DFT results

- epsilon-TaN (101̄0) [P6̄2m], 16.6 Å thick film: GGA-PBE surface energy per unit area 2.69 J/m²
- orthorhombic Na₄SeSO₈ [F222]: GGA-PBE calculated bandgap 3.00 eV
- NbPS [Immm], neutral S-on-P antisite, 30-atom cell, from the pure elements: PET-MAD-S 1.6 (machine-learned potential) E_form 0.06 eV
- Pb3S2Se [P-3m1], (10-10) surface, 14.6 Å film: HSE03 calculated bandgap 1.11 eV